First-principles data

PBEsol gives Hf₂Al₄C₅ [R-3m] a density of 6.77 g/cm³, an energy above competing phases of 28 meV/atom and a states at Fermi level of 0.18 per eV per atom.

the study of a defect (r2SCAN+rVV10, against HSE06's band edges) gives a substitutional cobalt impurity at the tin site in 4H-SnS₂ [P6₃mc] a defect's formation energy in mid-gap, under the growth that favours it of 1.08 eV.

HSE06 predicts that Ba₈La₁₅TiO₃₂ [C2/m] has a density of 5.55 g/cm³ and an energy above competing phases of 39 meV/atom.

HSE06 with spin-orbit coupling where it matters, over all directions gives Ga₄SnO₈ [C2/m] an electron effective mass of 0.29 electron masses.